{"formula": "Sn-doped Pbcn HfO2 (6.25 cat.% Sn)", "case": "clamped to the polar phase's (001) plane at +2% biaxial strain, in its own lowest orientation, one quasi-random Hf30Sn2O64 cell", "xc": "r2SCAN+rVV10", "effective coordination number of tin": 6.0, "average bond length l_av of Sn [Å]": 2.094, "effective coordination number of hafnium": 5.9, "average bond length l_av of Hf [Å]": 2.109, "effective coordination number of oxygen": 3.0, "average bond length l_av of O [Å]": 2.108}